Simulation summary

PBE+SOC gives a neutral Se antisite on the Sb site (next to 1 Se and 5 Te) in a sheet of Sb4SeTe5 (20-atom cell, from the pure elements) (remark: doubtful: it includes the strain energy of another functional's geometry) a defect formation energy of 0.90 eV.
DFT (PBEsol) gives a neutral Sb interstitial in BaPtSb (space group P-6m2) (24-atom cell, from the pure elements) a defect formation energy of 1.40 eV.
r2SCAN meta-GGA predicts that a neutral Zn-on-Ge antisite in ZnGeP2 (space group P-4m2) (32-atom cell, from the pure elements) has a defect formation energy of 0.75 eV.
MACE-MPA-0+D3(BJ) (machine-learned potential) predicts that a neutral P interstitial in InGaP2 (space group Cm) (36-atom cell, from the pure elements) has a defect formation energy of 1.90 eV.
DFT (PBE) predicts that a neutral Zr vacancy in HfZrN2 (space group P-6m2) (36-atom cell, from the pure elements) has a defect formation energy of 3.72 eV.
DFT (PBEsol) gives neutral interstitial Li in 1T-HfS2 (under -1% of biaxial strain in the (0001) plane, 27-atom cell, Hf-rich) (remark: doubtful: it includes the strain energy of another functional's geometry) a defect formation energy of -1.78 eV.
MACE-MPA-0 (machine-learned potential) gives a neutral Ce antisite on the Al site in cubic Laves phase Al2Ce (24-atom cell, Ce-rich) a defect formation energy of 0.93 eV.
PET-OMat-S (machine-learned potential) predicts that a neutral Pt antisite on the Pd site (site 1 of 3) in PtPdGe (space group P1, No. 1) (27-atom cell, from the pure elements) has a defect formation energy of 0.35 eV.
PET-OMat-S (machine-learned potential) gives a neutral Si interstitial in TaHfSi2 (space group R-3m, No. 166) (28-atom cell, from the pure elements) a defect formation energy of 1.65 eV.
MACE-MPA-0 (machine-learned potential) gives a neutral Ga vacancy defect in Al2GaPAs2 (space group P3m1, No. 156) (24-atom cell, from the pure elements) a defect formation energy of 3.09 eV.
WC gives a neutral Y vacancy defect in Al2YLaO6 (space group Imm2, No. 44) (40-atom cell, from the pure elements) (remark: doubtful: it includes the strain energy of another functional's geometry) a defect formation energy of 12.66 eV.
SevenNet-l3i5 (machine-learned potential) gives a neutral Ge vacancy (site 2 of 2) in Ge2Si3 (space group R-3m) (30-atom cell, Si-rich) a defect formation energy of 2.47 eV.
PET-OMat-S (machine-learned potential) gives a neutral Ga antisite on the As site (site 4 of 5) in Al4Ga2PAs5 (space group P3m1, No. 156) (36-atom cell, from the pure elements) a defect formation energy of 2.88 eV.
DFT (PBE) predicts that a neutral S antisite on the W site (next to 6 S) in WSSe (space group P-6m2, No. 187) (24-atom cell, from the pure elements) (remark: doubtful: it includes the strain energy of another functional's geometry) has a defect formation energy of 5.67 eV.
SCAN predicts that a neutral Sc interstitial in InScO3 (space group P63/mmc, No. 194) (30-atom cell, from the pure elements) (remark: doubtful: it includes the strain energy of another functional's geometry) has a defect formation energy of 1.32 eV.
DFT (PBEsol) predicts that a neutral Yb vacancy defect in CrB-type YbSi (space group Cmcm, No. 63) (32-atom cell, Yb-rich) has a defect formation energy of 3.04 eV.
PET-OMAD-S (machine-learned potential) predicts that a neutral Si vacancy defect (next to 2 Si, 4 Ti and 2 Zr) in Ti3ZrSi8 (space group Amm2, No. 38) (36-atom cell, from the pure elements) has a defect formation energy of 1.24 eV.
PET-MAD-S 1.6 (machine-learned potential) gives a neutral Se vacancy in Cd2ZnSSe2 (space group I-4m2) (30-atom cell, from the pure elements) a defect formation energy of 3.04 eV.
DFT (PBEsol) gives a neutral Se vacancy defect (site 1 of 2) in Pb5SnS4Se2 (space group P2/m, No. 10) (24-atom cell, from the pure elements) a defect formation energy of 2.01 eV.
PET-OMAD-S (machine-learned potential) predicts that a neutral Si vacancy (site 8 of 10) in SnGeSi10 (space group Cm) (36-atom cell, from the pure elements) has a defect formation energy of 3.10 eV.
r2SCAN meta-GGA gives a neutral Ni vacancy defect in NiCo (space group R-3m, No. 166) (32-atom cell, Ni-rich) a defect formation energy of 1.71 eV.
PET-OMat-S (machine-learned potential) gives a neutral P vacancy defect in AlP (space group Imm2, No. 44) (under -1% of biaxial strain in the (110) plane, 32-atom cell, Al-rich) a defect formation energy of 2.44 eV.
DFT (PBE) gives a neutral Rb vacancy defect in NbRbO3 (space group P4mm, No. 99) (30-atom cell, from the pure elements) a defect formation energy of 3.61 eV.
GFN1-xTB (tight binding) gives a neutral Cu interstitial in Cu (27-atom cell, from the pure elements) a defect formation energy of 2.24 eV.